tetragonal Au (space group I4/mmm) | PBEsol | elastic constant C44 43.85 GPa